First-principles data

Crystal, Symmetry, Case, Method, Remark, Result
IrNbTaTi(110) surface, F-43m, film thickness 6.7 Å, DFT-LDA, doubtful: it includes the strain energy of another functional's geometry, γ_surf 3.0 J/m2
MgNi2Ga, P4/mmm, -, MS-PBEl, -, mean density of states in a window of roughly ±0.2 eV centred on EF 0.568 states/eV per atom; average Fermi velocity 4.789 10⁵ m/s
Al6PtCo5, Cmmm, "neutral Co vacancy (V_Co) (site 2 of 3), periodic cell with 36 atoms", GGA-PBEsol, -, mean density of states in a window of roughly ±0.4 eV centred on EF 0.510 states/eV per atom; spin polarization around the Fermi energy 2.53 %; total spin magnetic moment of the cell 0.438 μ_B; maximum local spin moment 0.204 μ_B
Sn4CaSe5, Immm, "neutral Se vacancy (V_Se) (site 1 of 3), periodic cell with 30 atoms", HISS, "doubtful: the k-mesh, or the interpolation on it, may be too coarse", calculated largest gap near EF 0.420 eV; calculated energy gap between occupied and unoccupied states 0.420 eV
Sn2PtSe6, P-31m, -, DFT-LDA, -, calculated bandgap energy 0.8 eV
AlLa3O, Cmcm, "Zr substitutional on La (Zr_La) (15-fold site), 1 of 18 replaced", HSE, -, substitution energy 0.5 eV
Pd6BaSb4, P-6m2, "neutral Sb vacancy (V_Sb) (6-fold site), periodic cell with 33 atoms", r²SCAN, -, mean outward displacement of first-shell atoms from the defect site 0.198 angstrom; maximum displacement of a host atom from its unrelaxed position 0.308 angstrom
W8Ta, I4/mmm, "neutral Ta-on-W antisite (Ta_W) (next to 8 W), 27-atom supercell, Ta-rich conditions", GGA-PBEsol, -, E_f -0.4 eV
Ru2SrSiP(100) surface, I4mm, film thickness 8.2 Å, r²SCAN+D3(BJ)-ATM, -, mean density of states in a window of roughly ±0.2 eV centred on EF 0.532 states/eV per atom
chalcopyrite InCuTe2, -, "Sc substitutional on Cu (Sc_Cu), 1 of 8 replaced", r²SCAN, "doubtful: the k-mesh, or the interpolation on it, may be too coarse", a 6.343 angstrom; lattice constant c 12.51 angstrom
Ga4Se3S, Cm, -, PET-OMat-S+D3(BJ) (machine-learned potential), -, ΔEf -0.6 eV/atom
La2Au4GaGe3, P-4m2, "Cu substituting for Ga, 1 in 4", r²SCAN, -, "a 4.428 angstrom; lattice constant c 10.62 angstrom; doped-site bond distance d_avg, averaged over the 4 nearest neighbours 2.626 angstrom; per-atom volume change ΔV/V0 -0.448 %"
NiPd9Ta2, P4/mmm, -, r²SCAN, -, a 3.911 angstrom; lattice constant c 11.63 angstrom
ordered CdSe0.375S0.125Te0.5, Pm, -, Stillinger-Weber (force field), -, isotropic aggregate VS 2.074 km s⁻¹; ΘD (elastic) 220.6 K
ZnCdMgO3, P-4m2, "neutral Zn-on-Mg antisite (Zn_Mg), 48-atom supercell, elemental reference states", r²SCAN, -, E_f 2.4 eV
PtMg2SrGe, I4mm, "neutral Pt self-interstitial (Pt_i), 25-atom supercell, elemental reference states", r²SCAN-L, doubtful: it includes the strain energy of another functional's geometry, E_f 0.2 eV